First-principles data

| Crystal | Space group | Functional | Resistivity ρ at 300 K [micro-ohm cm] |
|---|---|---|---|
| LiAg | Fd-3m | DFT (PBEsol) | 7.8 |